unsupported 6-cation-layer slab model of the brookite TiO₂ (100) surface, indexed in a 9.2 × 5.4 × 5.1 Å basis, double-sided replacement of oxygen with NH, 1 per side per 28 Å² cell by r2SCAN+rVV10 (remark: not checked against measurements) -> mean cation Bader charge Q_B in cation layer 1 from the surface, averaged over the upper and lower faces 2.20 e, mean cation Bader charge Q_B in cation layer 2 from the surface, averaged over the upper and lower faces 2.35 e, mean cation Bader charge Q_B in cation layer 3 from the surface, averaged over the upper and lower faces 2.35 e